Simulation summary

## HfO2 (monoclinic, (001) orientation) on SiO2 (amorphous), Si atom (bonded to 2 O at 1.67 to 2.00 Å and 1 Si at 2.58 Å; 3.3 Å from the defect's centre; 2.6 Å into the amorphous SiO2 from the interface) at interstitial Hf (charge -2; 1.1 Å into the amorphous SiO2 from the interface) in a stack
HSE06 ΔSCF results
remark: atoms' shifts narrowly missed their lab check; one small model of the interface; includes a wider rearrangement of the stack; atoms move off their sites; the frozen core made Si's shifts 12% too large in test molecules
Si 2p BE shift vs. the same atom without the defect: -4.72 eV

## non-crystalline Ga-Zn oxide of metal composition Ga:Zn = 5:1, Ga atom (bonded to 4 O and 1 H; to 4 O without the defect; 1.99 Å from the defect) at interstitial H (charge -1; as H on metal; nearest metals Ga at 1.7 Å, Ga at 2.0 Å, Ga at 2.2 Å, Ga at 2.7 Å and Ga at 2.9 Å)
r²SCAN results
remark: not checked against measurements; a learned potential made the glass; usually not the lowest form at this charge; without the cell's charged background, about 0.2 eV higher per unit of positive charge; with the core hole its sign may differ
initial-state Ga 1s core-level shift (CLS) from the mean Ga binding energy in the defect-free film: -0.26 eV
initial-state Ga 1s core-level shift (CLS) from the same atom's binding energy in the pristine structure: 0.09 eV